- free-standing (-101) slab of monoclinic (P21/c) Hf0.5Zr0.5O2 with 16 cation layers, layered order with Hf and Zr each on every other plane, no surface passivation: r2SCAN+rVV10 (remark: not checked against measurements; the k-mesh can miss a band edge) EA (bulk band edge, mean of both faces) 2.62 eV
- free-standing (001) slab of monoclinic (P21/c) ZrO2 with 6 cation layers, under +1.5% biaxial strain, clean surfaces: r2SCAN+rVV10 (remark: not checked against measurements; the k-mesh can miss a band edge) EA (bulk band edge, mean of both faces) 3.41 eV